r2SCAN+rVV10 predicts that (di-sec-butylamino)silane adsorbed on α-cristobalite SiO2(101) with 4.9 single silanols per nm² (not dissociated, surface concentration 0.61E14 cm-2) has a d_min(H···N) for O-H···N hydrogen bonds donated by the surface of 1.95 angstrom, a maximum adsorption-induced Si–N bond length change of 0.028 angstrom, a maximum adsorption-induced C–N bond length change of 0.020 angstrom and a maximum adsorption-induced Si–H bond length change of -0.012 angstrom.